1. unsupported (011) nanosheet comprising 6 cationic layers of orthorhombic Pca21-ZrO₂, polar axis c, with 1 × (OH⁻ added on the positive face and H⁺ added on the negative face) per 38 Å² cell: HSE06 on r2SCAN+rVV10 geometries (remark: not checked against measurements; the bare film is only metastable) ΔE per surface charge pair added by H₂O uptake, vs. the bare slab (negative if favorable) -2.815 eV
2. unsupported (010) nanosheet comprising 6 cationic layers of orthorhombic Pca21-HfO₂, polar axis c, with 1 H2O taken up on each face per 26 Å² cell: r2SCAN on r2SCAN+rVV10 geometries (remark: the same calculation in r2SCAN+rVV10 missed its lab check; the bare film is only metastable) average adsorption energy E_ads per H₂O molecule, referenced to the clean slab (negative if favourable) -1.994 eV
3. a free-standing (110) film of 6 cation layers cut from tetragonal (P42/nmc) Hf0.5Zr0.5O2, indexed on a 3.6 × 3.6 × 5.2 Å cell, Hf and Zr in alternate planes, with 1 NH3 taken up on each face per 26 Å² cell: PBEsol on r2SCAN+rVV10 geometries (remark: not checked against measurements; the bare film is only metastable; it may have no barrier to the lower form; only metastable) average adsorption energy E_ads per NH₃ molecule, referenced to the clean slab (negative if favourable) -1.228 eV
4. 6-cation-layer free-standing (001) slab of C2/m θ-Al₂O₃, indexed on a 11.8 × 2.9 × 5.6 Å cell, 2×1 cell, with 2 H2O taken up on each face per 34 Å² cell: r2SCAN on r2SCAN+rVV10 geometries (remark: the same calculation in r2SCAN+rVV10 missed its lab check) average adsorption energy E_ads per H₂O molecule, referenced to the clean slab (negative if favourable) -2.473 eV